Calculated properties

[binary-encounter-Bethe (BEB) theory on Hartree-Fock orbitals with an ωB97M-V threshold] gaseous Fe(CO)3(PH3), name: tricarbonyl(phosphine)iron (remark: not checked against measurements; Hartree-Fock's electronic state may differ from DFT's; a ground state's spin is unsure): peak total electron-impact ionization cross section = 14.8 Å², electron energy at the peak of the ionization cross section = 93 eV
[binary-encounter-Bethe (BEB) theory on Hartree-Fock orbitals with an ωB97M-V threshold] gaseous AlMe(vinyl), name: methyl(vinyl)aluminium (remark: not checked against measurements): peak total electron-impact ionization cross section = 11.6 Å², electron energy at the peak of the ionization cross section = 64 eV
[binary-encounter-Bethe (BEB) theory on Hartree-Fock orbitals with an ωB97M-V threshold] gaseous ZrCl3(OPh), name: trichloro(phenoxo)zirconium (remark: not checked against measurements; Hartree-Fock's electronic state may differ from DFT's): peak total electron-impact ionization cross section = 25.2 Å², electron energy at the peak of the ionization cross section = 76 eV
[binary-encounter-Bethe (BEB) theory on Hartree-Fock orbitals with an ωB97M-V threshold] gaseous Mo(CF3)Cl5, name: pentachloro(trifluoromethyl)molybdenum (remark: not checked against measurements; Hartree-Fock's electronic state may differ from DFT's): peak total electron-impact ionization cross section = 21.9 Å², electron energy at the peak of the ionization cross section = 83 eV
[binary-encounter-Bethe (BEB) theory on Hartree-Fock orbitals with an ωB97M-V threshold] gaseous PI3, name: phosphorus triiodide (remark: not checked against measurements): peak total electron-impact ionization cross section = 18.8 Å², electron energy at the peak of the ionization cross section = 54 eV
[binary-encounter-Bethe (BEB) theory on Hartree-Fock orbitals with an ωB97M-V threshold] gaseous SiMe(OEt)3, name: triethoxy(methyl)silane (remark: not checked against measurements): peak total electron-impact ionization cross section = 25.2 Å², electron energy at the peak of the ionization cross section = 82 eV
[binary-encounter-Bethe (BEB) theory on Hartree-Fock orbitals with an ωB97M-V threshold] gaseous GeH2MeCl, name: chloro(methyl)germane (remark: not checked against measurements): peak total electron-impact ionization cross section = 10.1 Å², electron energy at the peak of the ionization cross section = 68 eV
[binary-encounter-Bethe (BEB) theory on Hartree-Fock orbitals with an ωB97M-V threshold] gaseous SeHEt, name: ethylhydridoselenium (remark: not checked against measurements): peak total electron-impact ionization cross section = 10.2 Å², electron energy at the peak of the ionization cross section = 66 eV
[binary-encounter-Bethe (BEB) theory on Hartree-Fock orbitals with an ωB97M-V threshold] gaseous ReF2, name: rhenium difluoride (remark: not checked against measurements; Hartree-Fock's electronic state may differ from DFT's): peak total electron-impact ionization cross section = 6.65 Å², electron energy at the peak of the ionization cross section = 98 eV
[binary-encounter-Bethe (BEB) theory on Hartree-Fock orbitals with an ωB97M-V threshold] gaseous SeH(NEtMe), name: (ethylmethylamido)hydridoselenium (remark: not checked against measurements): peak total electron-impact ionization cross section = 14.6 Å², electron energy at the peak of the ionization cross section = 71 eV
[binary-encounter-Bethe (BEB) theory on Hartree-Fock orbitals with an ωB97M-V threshold] gaseous Hf(MeCp)2, name: bis(methylcyclopentadienyl)hafnium (remark: not checked against measurements; Hartree-Fock's electronic state may differ from DFT's; a ground state's spin is unsure): peak total electron-impact ionization cross section = 32.6 Å², electron energy at the peak of the ionization cross section = 69 eV
[binary-encounter-Bethe (BEB) theory on Hartree-Fock orbitals with an ωB97M-V threshold] gaseous PMe2(NEt2), name: (diethylamino)dimethylphosphine (remark: not checked against measurements): peak total electron-impact ionization cross section = 22.3 Å², electron energy at the peak of the ionization cross section = 72 eV